Simulation summary

At the PBEsol level, the band of the umbrella of CH3 bonded to C (2 modes per cell) at the reacting site after the step O-H* + Hf(MeCp)2Me(OMe) → O-Hf(MeCp)2Me* + MeOH on hydroxylated α-cristobalite SiO$_{2}$(101) (single silanols, 4.9 OH/nm²) (1.6 nm² cell) (remark: not checked against measurements; the product may have lower forms; rough, from few k-points) shows a total in-plane IR intensity per cell (both components added) of 7.3 km/mol.